First-principles data

Rh$_{3}$Sc$_{2}$Si$_{5}$ (C2/c)
functional: r²SCAN
formation energy: -0.9 eV per atom

CrPd14Cu (P4/mmm)
functional: r²SCAN
plasma frequency: 4.72 eV
rms Fermi velocity: 3.03 ×10⁵ m/s
resistivity times mean free path: 8.14 ×10⁻¹⁶ Ω m²
lowest plasma frequency: 4.30 eV
highest plasma frequency: 4.92 eV
resistivity times mean free path along best axis: 7.75 ×10⁻¹⁶ Ω m²

Sr4Al6WO16 (I-43m)
functional: r²SCAN
gap slope with pressure: 21.4 meV/GPa
calculated gap slope with log volume: -1.83 eV
calculated least direct gap slope with log volume: -1.83 eV
hydrostatic bulk modulus: 85.8 GPa

Zr6In2N (Fm-3m)
functional: r²SCAN
log moment slope with log volume: 0.25
hydrostatic bulk modulus: 120 GPa